Calculated properties

ωB97X-D3(BJ) gives the formation of RhH(CH₂CHCH₂)(OH)(CO)₂ from Rh(CH₂CHCH₂)(CO)₂ and H₂O by gas-phase oxidative addition a Hirshfeld partial charge on the Rh atom of the first reactant of 0.16 e, a r(O-H) for the reacting bond of reactant 2 of 0.96 Å, a Mayer bond index for the O-H bond that reacts in the second reactant of 1.00 and a Hirshfeld charge on O in the second reactant of -0.33 e.
ωB97X-D3(BJ) predicts that the formation of Rh(C₂H₅)ClI(CO)₂ from RhCl(CO)₂ and CH₃CH₂I by gas-phase oxidative addition has a Hirshfeld partial charge on the Rh atom of the first reactant of 0.27 e, a r(C-I) for the reacting bond of reactant 2 of 2.13 Å, a Mayer bond index for the C-I bond that reacts in the second reactant of 1.03 and a Hirshfeld stockholder charge on the C atom where the second reactant reacts of -0.08 e.
ωB97X-D3(BJ) predicts that the gas-phase oxidative addition Rh(EtCp) + HCl → RhH(EtCp)Cl has a Hirshfeld partial charge on the Rh atom of the first reactant of 0.23 e, a r(Cl-H) for the reacting bond of reactant 2 of 1.28 Å, a Mayer bond index for the Cl-H bond that reacts in the second reactant of 0.99 and a Hirshfeld charge on Cl in the second reactant of -0.13 e.
ωB97X-D3(BJ) predicts that the formation of RhH(NH₂)Cl(CO)₂ from RhCl(CO)₂ and NH₃ by gas-phase oxidative addition has a Hirshfeld partial charge on the Rh atom of the first reactant of 0.27 e, a r(N-H) for the reacting bond of reactant 2 of 1.01 Å, a Mayer bond index for the N-H bond that reacts in the second reactant of 1.00 and a Hirshfeld charge on N in the second reactant of -0.33 e.
ωB97X-D3(BJ) predicts that the formation of RhH(NH₂)Cl(PF₃)₂ from RhCl(PF₃)₂ and NH₃ by gas-phase oxidative addition has a Hirshfeld partial charge on the Rh atom of the first reactant of 0.13 e, a r(N-H) for the reacting bond of reactant 2 of 1.01 Å, a Mayer bond index for the N-H bond that reacts in the second reactant of 1.00 and a Hirshfeld charge on N in the second reactant of -0.33 e.
ωB97X-D3(BJ) predicts that the formation of RhH(SiHCl₂)Cl(PF₃)₂ from RhCl(PF₃)₂ and SiH₂Cl₂ by gas-phase oxidative addition has a Hirshfeld partial charge on the Rh atom of the first reactant of 0.13 e, a r(Si-H) for the reacting bond of reactant 2 of 1.47 Å, a Mayer bond index for the Si-H bond that reacts in the second reactant of 0.94 and a Hirshfeld charge on Si in the second reactant of 0.35 e.
ωB97X-D3(BJ) gives the gas-phase oxidative addition Rh(C2H4)(acac) + SiH2Cl2 → Rh(SiH2Cl)(C2H4)(acac)Cl (acac: acetylacetonate) a Hirshfeld partial charge on the Rh atom of the first reactant of 0.33 e, a r(Si-Cl) for the reacting bond of reactant 2 of 2.04 Å, a Mayer bond index for the Si-Cl bond that reacts in the second reactant of 1.18 and a Hirshfeld charge on Si in the second reactant of 0.35 e.
ωB97X-D3(BJ) gives the oxidative addition Rh(acac)(g) + Si₂H₆(g) → Rh(SiH₃)₂(acac)(g) (acac: acetylacetonate) (remark: a ground state's spin is unsure) a Hirshfeld partial charge on the Rh atom of the first reactant of 0.36 e.
ωB97X-D3(BJ) predicts that the gas-phase oxidative addition Rh(EtCp) + Si2H6 → Rh(EtCp)(SiH3)2 has a Hirshfeld partial charge on the Rh atom of the first reactant of 0.23 e, a second-reactant Si-Si bond length for the bond that reacts of 2.33 Å, an order of the reacting silicon-silicon bond in the second reactant from Mayer analysis of 0.95 and a Hirshfeld stockholder charge on the Si atom where the second reactant reacts of 0.2 e.
ωB97X-D3(BJ) gives the gas-phase oxidative addition Rh(acac)(cod) + HCl → RhH(acac)(cod)Cl (acac: acetylacetonate, cod: 1,5-cyclooctadiene) a Hirshfeld partial charge on the Rh atom of the first reactant of 0.34 e, a r(Cl-H) for the reacting bond of reactant 2 of 1.28 Å, a Mayer bond index for the Cl-H bond that reacts in the second reactant of 0.99 and a Hirshfeld charge on Cl in the second reactant of -0.13 e.
ωB97X-D3(BJ) gives the formation of RhHCl₄ from RhCl₃ and HCl by gas-phase oxidative addition (remark: a ground state's spin is unsure) a Hirshfeld partial charge on the Rh atom of the first reactant of 0.47 e.
ωB97X-D3(BJ) gives oxygen atom transfer between RhCl(CO)₂ and N₂O to give RhOCl(CO)₂ and N₂ in the gas phase a Hirshfeld partial charge on the Rh atom of the first reactant of 0.27 e, a r(N-O) for the reacting bond of reactant 2 of 1.18 Å, a Mayer bond index for the N-O bond that reacts in the second reactant of 1.74 and a Hirshfeld stockholder charge on the N atom where the second reactant reacts of 0.22 e.
ωB97X-D3(BJ) predicts that the oxidative addition Rh(acac)(cod)(g) + Si₂H₆(g) → Rh(SiH₃)₂(acac)(cod)(g) (acac: acetylacetonate, cod: 1,5-cyclooctadiene) has a Hirshfeld partial charge on the Rh atom of the first reactant of 0.34 e, a second-reactant Si-Si bond length for the bond that reacts of 2.33 Å, an order of the reacting silicon-silicon bond in the second reactant from Mayer analysis of 0.95 and a Hirshfeld stockholder charge on the Si atom where the second reactant reacts of 0.2 e.
ωB97X-D3(BJ) predicts that the gas-phase oxidative addition Rh(hfac)(CO)2 + SiH4 → RhH(SiH3)(hfac)(CO)2 (hfac: hexafluoroacetylacetonate) has a Hirshfeld partial charge on the Rh atom of the first reactant of 0.25 e, a r(Si-H) for the reacting bond of reactant 2 of 1.48 Å, a Mayer bond index for the Si-H bond that reacts in the second reactant of 0.96 and a Hirshfeld charge on Si in the second reactant of 0.29 e.
ωB97X-D3(BJ) predicts that SiH₄ oxidative addition at Rh(Me-amd)(CO) forming RhH(Me-amd)(SiH₃)(CO) in the gas phase (Me-amd: N,N'-dimethylacetamidinate) has a Hirshfeld partial charge on the Rh atom of the first reactant of 0.21 e, a r(Si-H) for the reacting bond of reactant 2 of 1.48 Å, a Mayer bond index for the Si-H bond that reacts in the second reactant of 0.96 and a Hirshfeld charge on Si in the second reactant of 0.29 e.
ωB97X-D3(BJ) predicts that the formation of RhH₂Cl(CO)₂ from RhCl(CO)₂ and H₂ by gas-phase oxidative addition has a Hirshfeld partial charge on the Rh atom of the first reactant of 0.27 e, a second-reactant H-H bond length for the bond that reacts of 0.76 Å and an order of the reacting hydrogen-hydrogen bond in the second reactant from Mayer analysis of 1.00.